Simulation summary

LAK on r2SCAN geometries run on amorphous Ga-Zn-O with Ga:Zn = 2:1, O atom (bonded to 2 Ga and 1 Zn; 3.11 Å from the defect) at interstitial H (charge +1; as a hydroxyl; nearest metals Zn at 2.3 Å, Ga at 2.4 Å, Zn at 2.8 Å, Ga at 3.0 Å and Ga at 3.1 Å) (remark: such values missed their lab check; a learned potential made the glass) finished: ¹⁷O QCC (C_Q) = 4.97 MHz